Compound	Case	Theory	Remark	⁷¹Ga quadrupole coupling constant (C_Q) [MHz]	Quadrupolar asymmetry parameter ηQ
amorphous InGaZnO4	Ga atom (bonded to 4 O; 3.58 Å from the defect) at an O vacancy holding one H (charge +1; as H on metal; the missing O was bonded to 3 In and 1 Ga; nearest metals In at 2.2 Å, Ga at 2.3 Å, In at 2.3 Å, In at 2.7 Å and Ga at 3.6 Å)	r²SCAN	such values missed their lab check; a learned potential made the glass	-12.5	0.58